Calculated properties

PBEsol run on La2AlInO6 (R-3) (remark: doubtful) finished: hole eff. mass (directional harmonic avg.) = 1.502 m_e
PBEsol run on Cd2 In1 Li1 Se4 (I4̄2m) finished: hole eff. mass (directional harmonic avg.) = 0.303 m_e, isotropic shear modulus μ (Hill approximation) = 14.18 GPa, Hill Young's modulus EH = 38.12 GPa, c11 = 50.88 GPa, c12 = 34.34 GPa, c13 = 35.94 GPa
r²SCAN run on Cd2 S1 Se2 Sn1 (P3m1) finished: hole eff. mass (directional harmonic avg.) = 0.594 m_e
HSE06 run on Ag1 Mg1 O4 Sb1 (I4̄) (remark: doubtful) finished: hole eff. mass (directional harmonic avg.) = 4.756 m_e
r²SCAN run on As1 Ca2 Cs2 Sb1 (P4mm) (remark: doubtful: two programs disagree under PBEsol) finished: hole eff. mass (directional harmonic avg.) = 3.340 m_e
r²SCAN+SOC run on Hg3 Mg2 S4 Se1 (R3m) finished: hole eff. mass (directional harmonic avg.) = 0.249 m_e
AM05 run on MgCd2Hg2S5 (R3m) finished: hole eff. mass (directional harmonic avg.) = 0.207 m_e
HLE17 run on Ba1 Ca2 Ge2 Sr1 (Pmn2₁) finished: hole eff. mass (directional harmonic avg.) = 0.533 m_e
MGGAC run on Mg5 Se4 Te1 (Immm) finished: hole eff. mass (directional harmonic avg.) = 0.504 m_e
r²SCAN run on Li2 Na2 O4 Ti1 (C2/m) (remark: doubtful) finished: hole eff. mass (directional harmonic avg.) = 1.329 m_e
HSE06 run on Be2 Cd1 Te6 Zn3 (P1) finished: hole eff. mass (directional harmonic avg.) = 0.268 m_e, mixing energy relative to BeCd₂Te₃ and BeZn₂Te₃ in the Cc structure = 5.183 meV per atom
LDA run on LuGa3Al2P6 (P3m1) finished: hole eff. mass (directional harmonic avg.) = 0.356 m_e
r²SCAN+rVV10 run on O10 Pb4 Zr3 (I4/mmm) finished: hole eff. mass (directional harmonic avg.) = 0.614 m_e
PBEsol run on O2 S2 Sb4 Se1 Te1 (Cm) (remark: doubtful) finished: hole eff. mass (directional harmonic avg.) = 0.439 m_e
r²SCAN run on Ge1 Pt1 Zr1 (F4̄3m) finished: hole eff. mass (directional harmonic avg.) = 0.362 m_e
HSE06 run on NiZrF6 (R-3) (remark: doubtful) finished: hole eff. mass (directional harmonic avg.) = 8.100 m_e
r²SCAN+D3(BJ) run on Hg2 Mo1 O8 W1 (C2) finished: hole eff. mass (directional harmonic avg.) = 2.768 m_e, maximum zone-centre phonon frequency ω_max of the modelled cell = 934.1 1/cm, mixing energy relative to HgWO₄ and HgMoO₄ in the C2/c structure = -0.483 meV per atom
r²SCAN run on Mg3CoMn6O16 (P3m1) (remark: not the ground state; doubtful) finished: hole eff. mass (directional harmonic avg.) = 5.765 m_e
r²SCAN+D3(BJ) run on Ag4 Br1 I3 (I4̄2m) finished: hole eff. mass (directional harmonic avg.) = 0.496 m_e
HLE17 run on SrZrF₆ (strontium hexafluorozirconate) (Fm3̄m) (remark: doubtful) finished: hole eff. mass (directional harmonic avg.) = 7.909 m_e
PBEsol run on Li2 N9 Na1 (C2/m) (remark: doubtful) finished: hole eff. mass (directional harmonic avg.) = 2.081 m_e
PBEsol run on Cu1 K4 O2 Rb1 Se1 (P4/mmm) (remark: doubtful) finished: hole eff. mass (directional harmonic avg.) = 3.092 m_e
GLLB-SC run on ZnSiN₂ (zinc silicon nitride) (R3̄m) finished: hole eff. mass (directional harmonic avg.) = 0.710 m_e
r²SCAN+D3(BJ)-ATM run on Au1 Cs1 Se2 Te1 (C2/c) finished: hole eff. mass (directional harmonic avg.) = 0.584 m_e
r²SCAN run on Ca1 Hg2 Se5 Zn2 (I4̄m2) finished: hole eff. mass (directional harmonic avg.) = 0.591 m_e
rev-vdW-DF2 run on As1 Br1 Zn2 (I4̄2d) finished: hole eff. mass (directional harmonic avg.) = 0.726 m_e
BLYP run on Au2 Cs1 H6 Rb1 (I4̄m2) finished: hole eff. mass (directional harmonic avg.) = 0.695 m_e, mixing energy relative to CsAuH₃ and RbAuH₃ in the I4/mmm structure = 3.555 meV per atom
r²SCAN run on Mg1 Se3 Te1 Zn3 (Amm2) finished: hole eff. mass (directional harmonic avg.) = 0.293 m_e
rVV10 run on Pt2 S6 Zr1 (C2/m) finished: hole eff. mass (directional harmonic avg.) = 1.270 m_e
r²SCAN run on PbB2HfS6 (R-3) finished: hole eff. mass (directional harmonic avg.) = 0.634 m_e
LDA run on MgCd2SeTe2 (Cm) finished: hole eff. mass (directional harmonic avg.) = 0.206 m_e
AK13 run on CdBeSSe (P3m1) finished: hole eff. mass (directional harmonic avg.) = 0.641 m_e